According to r²SCAN, AuCsC2 in C2/m has a lattice parameter a of 6.771 Å, a b-axis lattice constant of 6.772 Å, a cell length c of 5.193 Å, a theoretical density of 4.936 g/cc, a mean nearest-neighbor separation of 1.975 Å and an average distance between Cs and its 8 nearest neighbours of 3.442 Å. At the PET-OMat-S (machine-learned potential) level, aluminum-site gallium in Al2YLa in P4/mmm (sublattice concentration 1/16) shows a ΔE_sub of -0.37 eV. At the r2SCAN+D3(BJ)-ATM level, a (11-20)-oriented surface of Sc2AsS in R-3m (d_slab = 7.5 Å) shows a DOS near E_F (about ±0.2 eV) of 0.548 states/eV per atom. According to HSE, Al4GaN5 in Imm2 has a lattice parameter a of 5.375 Å, a b-axis lattice constant of 15.53 Å, a cell length c of 3.105 Å, a theoretical density of 3.889 g/cc, a mean nearest-neighbor separation of 1.891 Å and an average distance between Ga and its 4 nearest neighbours of 1.944 Å. According to HSEsol, a (010)-oriented surface of Cd2Sr3P4 in C2/m (d_slab = 6.4 Å) (remark: doubtful: the cells may differ in a second way, such as a distortion that only some of them made, so their differences needn't come from the stated change) has an ionization potential (IP) of 3.47 eV. According to HSE, a (11-20)-oriented surface of Ac2S2Te in P-3m1 (d_slab = 7.3 Å) has an ionization potential (IP) of 4.47 eV. At the HSE level, a neutral Ir vacancy in Mg4IrPdIn2 in P-6m2 (32-atom cell) shows a DOS near E_F (about ±0.4 eV) of 0.356 states/eV per atom. At the r2SCAN+D3(BJ) level, SnLa2O in P4/nmm shows a volume per atom of 26.3 A^3/atom. According to r2SCAN+SOC, a neutral zinc vacancy defect (site 1 of 2) in GaZn2Ir4Mg in P4/mmm (32 atoms per supercell, pure elements as reference) (remark: doubtful: it includes the strain energy of another functional's geometry) has a formation enthalpy of 2.73 eV. According to r²SCAN, plutonium-site lanthanum in BiPu in Fm-3m (sublattice concentration 1/16) (remark: doubtful: it includes the strain energy of another functional's geometry) has a ΔE_sub of -2.05 eV. At the r²SCAN level, chlorine-site sulfur in a sheet of Y2GeCl2 (sublattice concentration 1/14) shows a lattice parameter a of 4.060 Å, a thickness excluding van der Waals radii of 6.400 Å, an average distance from the dopant site to its 3 nearest neighbors of 2.660 Å and a per-atom area change ΔA/A_0 of -0.841 %. According to r²SCAN, ScBi2SbSe6 in Cm has a conduction-band effective mass of 0.29 m₀. At the HSEsol level, Bi2Na3K3 in P3m1 shows a calculated smallest valence-to-conduction band gap at the same k-point of 0.315 eV and a harmonic mean of the directional hole effective masses of 0.406 m₀. According to GGA-PBEsol, niobium-site gadolinium in Nb3S4 in P63/m (sublattice concentration 1/12) has a lattice parameter a of 9.564 Å, a cell length c of 3.385 Å, an average distance from the dopant site to its 8 nearest neighbors of 2.811 Å and a change in average atomic volume of 3.856 %. According to HSE, a (110) surface slab of ZrO2 (around 7 Å in thickness) has a calculated smallest valence-to-conduction band gap at the same k-point of 5.318 eV. At the r2SCAN+D3(BJ) level, NbWMoS6 in P3m1 shows a DOS near E_F (about ±0.4 eV) of 0.250 states/eV per atom.